Simulation summary

(2×1)-reconstructed Si(100) surface with each dimer atom capped by a single H, band of the rock of CH3 bonded to C (mixed with the C-C stretch of CH3 bonded to C; the higher in wavenumber of 2 such; one mode per cell) at the reacting site after the step Si-H* + Hf(NEtMe)4 → Si-NEtMe* + HfH(NEtMe)3, slab model with a cell area of 1.2 nm²; DFT-PBEsol (remark: the product may have lower forms); ν̃_harm: 1052 cm⁻¹
alpha-quartz silicon(IV) oxide, C-N pair (C_Si–N_O), charge -1, C1 symmetry, local vibrational mode: the 2nd highest of 4, in a phonon gap; HSE06 at r2SCAN's lattice (remark: its lab check passed, but had no case like this; the structure may be metastable in r2SCAN); ν_harm: 1020 cm⁻¹